DFT results

beta-AlGaO3, (001) surface plane, film thickness 16.7 Å by PBE => ionization energy 6.6 eV
C15b Ni5Hf by PBE => lattice parameter a 6.678 Å; vs lab value: a = 6.69 Å (fcc)
delta-WN [P-6m2], (11-20) surface, 7.1 Å film by PET-OMAD-S (machine-learned potential) => surface energy γ 1.9 J/m^2
ordered In0.5Ga0.5Se [P63mc], atomically thin sheet, 3L by optB88-vdW (remark: doubtful) => ionization energy 5.9 eV
ZnNi4Zr [F-43m], substitutional Nb impurity at the Zr site (Nb_{Zr}), 1 out of 4 by PBE (remark: doubtful: it includes the strain energy of another functional's geometry) => ΔE_sub 1.2 eV
WC-type ZrTe, (11-20) surface plane, film thickness 15.2 Å by PBEsol => electron work function 3.7 eV
rhombohedral Sb [R-3m], (11-20) surface, 8.8 Å film by PBEsol+D3(BJ) (remark: doubtful: it includes the strain energy of another functional's geometry) => surface energy γ 0.8 J/m^2
Ag2PbO2 [C2/c], N substituting for O, 25% N by PBE (remark: doubtful) => unit-cell edge length b 9.235 Å